We ran r2SCAN+rVV10 on perovskite BaTiO3 with 1 Zr for Ti in 8 formula units (stress-free, space group R3m) (remark: not checked against measurements) and found that its largest deviation of O from its ideal lattice site is 0.09 Å. When Mo at the In position in bixbyite indium oxide (space group Ia-3) (on the In site with 6 O neighbours at a mean 2.19 Å, net spin 0 μB at charge +3 and 1 μB at charge +2) is calculated with HISS (remark: such values missed their lab check), the Franck–Condon relaxation energy in charge state +3 after a vertical transition from charge state +2 is 1.00 eV, the Huang–Rhys factor for lattice relaxation after the charge-state change +2 → +3, evaluated in charge state +3 is 21, the 1D effective phonon energy ħΩ, charge +3, +3/+2 CCD is 43 meV, the Franck–Condon relaxation energy in charge state +2 after a vertical transition from charge state +3 is 1.04 eV, the Huang–Rhys factor for lattice relaxation after the charge-state change +3 → +2, evaluated in charge state +2 is 23 and the 1D effective phonon energy ħΩ, charge +2, +3/+2 CCD is 42 meV. When cyclo[CH2CH2CH2CH2CHCH] adsorbed on Si-terminated Mo3Si(110) is calculated with rev-vdW-DF2 (remark: this method missed its lab check on binding energies), the harmonic ΔG_ads at 200 °C, 10 Pa is 0.59 eV, the harmonic ΔG_ads at 300 °C, 10 Pa is 0.83 eV and the harmonic ΔG_ads at 400 °C, 10 Pa is 1.07 eV. When ZrO2 (polar orthorhombic Pca2₁) doped with Al on 6.25% of the cation sublattice and charge-balanced by vacancies on 1.56% of O sites ((111) film at 0% biaxial strain, one quasi-random Zr30Al2O63 cell, uniform polarization reversal with oxygen crossing the cation planes, through Pbcm) is calculated with r2SCAN+rVV10, the mean anion displacement between the two polarization states, relative to the cations is 0.780 Å and the path-averaged effective charge of an anion is -2.01 e. When polar orthorhombic ZrO2 (space group 29) with a cation-site Ce fraction of 6.25% ((001) film at +1% biaxial strain, one quasi-random Zr30Ce2O64 cell) is calculated with r2SCAN+rVV10, the Bader charge of Ce (average) is 2.42 e, the Bader charge of Zr (average) is 2.69 e and the Bader charge of O (average) is -1.34 e. When an isolated Zn⁰–Tc⁰ atom pair (lowest electronic state found, head-on collision, by centre-of-mass energy) is calculated with scalar-relativistic LDA (remark: not checked against measurements), the distance of closest approach r0 at E = 1000 eV is 0.609 Å and the distance of closest approach r0 at E = 3000 eV is 0.4349 Å. We ran detailed balance with unit sticking on rev-vdW-DF2 on CpH adsorbed on Sc/Si-terminated ScSi(010) (axes c < a < b) (remark: this method missed its lab check on binding energies) and found that its log10 k_des (s⁻¹) at 200 °C is 1.7, its log10 k_des (s⁻¹) at 300 °C is 4.3 and its log10 k_des (s⁻¹) at 400 °C is 6.1. When a single Ru adatom on W(110) with Au in a quarter of its top layer is calculated with transition-state theory on PBEsol with r2SCAN+rVV10's prefactor (remark: not checked against measurements; the adatom is metastable, as it's lower once it enters or rearranges the surface; the added element's arrangement is assumed), the hop frequency per pathway in the easiest direction at 25 °C is 1.1e-17 s⁻¹, the hop frequency per pathway in the easiest direction at 100 °C is 9.2e-12 s⁻¹, the hop frequency per pathway in the easiest direction at 250 °C is 5.1e-05 s⁻¹ and the hop frequency per pathway in the easiest direction at 400 °C is 0.28 s⁻¹. We ran HSE06 on r2SCAN+rVV10 geometries on the PtSe2(1L)/Ga2Se3(1L) stack (polar Ga2Se3, α-In2Se3 prototype) (1×1 on 1×1 cells, the polar layer strained to fit, the polar layer's dipole towards PtSe2, which lies on its fourfold side) (remark: not checked against measurements) and found that its theoretical band gap is 1.06 eV. We ran RPBE on rescaled r2SCAN geometries on the O_i–O_i defect pair in Co (cobalt) (space group Fm-3m) (108-site supercell) (remark: not checked against measurements) and found that its maximum binding energy among the configurations examined (attraction positive) is 0.219 eV. When [WO2(C2H4NO2)(OH)(H2O)] dissolved in water (distorted octahedral, singlet, ligand bound by 1 amine N and 1 carboxyl O; ligand, in any protonation state: glycinate) is calculated with B3LYP-D4/C-PCM with no outer waters, the O–H distance for the bond involving the most positive hydrogen atom is 0.971 Å, the zero-point vibrational energy (ZPVE) is 302.2 kJ mol⁻¹ and the CN of W is 6. We ran r2SCAN+rVV10 on the reaction Si-H* + MoOCl4 → Si-(MoOCl4·H)* on H-terminated 4H-SiC(0001) (one H per surface Si atom) (0.98 nm² cell) (remark: this method missed its lab check on barriers; on the hexagonally stacked one of this polytype's two terraces) and found that its ETS − E(separated reactants) is 1.22 eV. When Al(N(CH3)2)2(CH3O) adsorbed on Al-terminated Al3Ta(110) is calculated with optB88-vdW//rev-vdW-DF2 (remark: the same calculation in rev-vdW-DF2 missed its lab check), the surface binding energy of the adsorbate, Eb (negative if bound) is -3.44 eV and the energy of formation from Al(s), CH4(g), NH3(g), H2O(g) and H2(g) is -0.05 eV. We ran ωB97M-V//ωB97X-D3(BJ) on gaseous Ge(NMe2)3 (name: tris(dimethylamido)germanium) and found that its N 2p character of the vertically ionized orbital is 41 %, its Ge 4p character of the vertically ionized orbital is 27 %, its Ge 4s character of the vertically ionized orbital is 16 %, its H 1s character of the vertically ionized orbital is 7 %, its C 2p character of the vertically ionized orbital is 4 % and its RMS radius of the vertically ionized orbital is 2.1 Å. When Cl segregated at the fcc Ir Σ5 (210)[001] symmetric tilt GB (substituting for Ir, 1.21 solute atoms per nm²) is calculated with PBEsol+SOC + Landauer transport (remark: the same calculation in r2SCAN missed its lab check on pure metals' clean boundaries; may not be converged), the impurity-induced excess boundary resistance (resistance × area) is 0.045 fΩ m², the area-normalized resistance is 0.543 fΩ m², the average reflection probability R is 51.5 % and the Landauer G/A is 0.9486 ×10¹⁵ S/m². When gaseous ReI4 (name: rhenium tetraiodide) is calculated with ωB97X-D3(BJ), the q_Hirshfeld(Re) is 0.17 e, the Hirshfeld (stockholder) charge of each I atom is -0.04 e, the unpaired spin population on rhenium from Hirshfeld analysis is 2.20 and the Hirshfeld spin density on each iodine atom is 0.20. We ran PBEsol on the band of the twist of NH2 bonded to two Hf (mixed with the wag of NH2 bonded to two Hf; 4 modes per cell) on aminated monoclinic HfO2(001), with 3.8 bridging NH2 and 3.8 bridging OH per nm² (1.1 nm² cell) (remark: not checked against measurements; rough, from few k-points) and found that its integrated IR absorption intensity per cell, summed over both in-plane polarisations is 320 km/mol. When methoxo(methyl)bis(methylcyclopentadienyl)hafnium adsorbed on a full inhibitor layer of acetic acid (bound by AcOH → C2H3O2* + ½ H2; 7.6 per nm²) on clean (0001) surface of ruthenium (1.57 nm² cell, gas at 10 Pa) is calculated with transition-state theory on optB88-vdW//r2SCAN+rVV10 (remark: not checked against measurements; with estimated vibrations), the log10(equilibrium coverage) of the molecularly adsorbed species at 250 °C, as a fraction of sites and with reactions neglected is -8.1. When one Ir atom on a suspended 1H-MoS2 monolayer having a single upper-face S vacancy, with 4% biaxial tensile strain is calculated with r2SCAN+rVV10 (remark: not checked against measurements; leaving the opening costs more), the top-to-bottom penetration barrier (Eb) from the as-landed adsorbed state is 2.29 eV and the through-layer migration barrier for an atom landing on the lower face, relative to its landing site is 2.29 eV. We ran ωB97M-V//ωB97X-D3(BJ) on gaseous Rh(CO)(NH3) (name: ammine(carbonyl)rhodium) and found that its ΔE for anion relaxation from the neutral equilibrium structure is -0.10 eV. We ran r2SCAN+rVV10 on the band of the twist of CH2 bonded to C and S (mixed with the rock of CH3 bonded to C; the higher in wavenumber of 2 such; one mode per cell) at the reacting site after the step EtSH → SEt* + H* (EtSH dissociates at a bond to H) on pristine Cu(111) slab (0.9 nm² cell) (remark: the product may have lower forms) and found that its portion of the band attributable to the stated motion is 45 %. When the band of the Si-Cl stretch of Cl bonded to Si (the lower in wavenumber of 2 such; 2 modes per cell) at the reacting site after the step SiH2Cl2(g) → SiH2Cl* + Cl* (at the two atoms of one dimer (bare Si and bare C)) on Si(001)-2×1 with adsorbed H on all spectator sites (2.4 nm² cell) is calculated with rev-vdW-DF2 (remark: the product may have lower forms), the mean length of the bonds involved in the stretch is 2.079 Å. We ran LAK on r2SCAN geometries on an O atom (bonded to 3 In and 1 Ga; 2.82 Å from the defect) at an O vacancy (charge +2; the missing O was bonded to 1 In and 2 Zn; nearest metals Zn at 1.9 Å, Zn at 2.3 Å, In at 2.4 Å, Zn at 3.3 Å and In at 3.3 Å) in amorphous InGaZnO4 (cooled at 270 K/ps) (remark: such values missed their lab check; a learned potential made the glass) and found that its C_Q(¹⁷O) is -2.57 MHz. When an O atom (bonded to 2 In and 1 Ga; 3.93 Å from the defect) at interstitial H (charge -1; as a hydroxyl; nearest metals In at 2.5 Å, Zn at 2.7 Å, In at 2.8 Å, In at 2.8 Å and In at 3.1 Å) in non-crystalline In–Ga–Zn oxide with [In]:[Ga]:[Zn] = 2:1:3 is calculated with r2SCAN (remark: not checked against measurements; a learned potential made the glass; it may ionize in a larger cell; metals trap two of the electrons, and in HSE06 such forms are almost never as stable as charge +1; includes a lasting rearrangement of the glass; without the cell's charged background, about 0.2 eV higher per unit of positive charge; with the core hole its sign may differ), the O 1s binding energy shift without final-state effects, relative to the O average in the defect-free film is -0.03 eV and the initial-state O 1s core-level shift (CLS) from the same atom's binding energy in the pristine structure is 0.25 eV.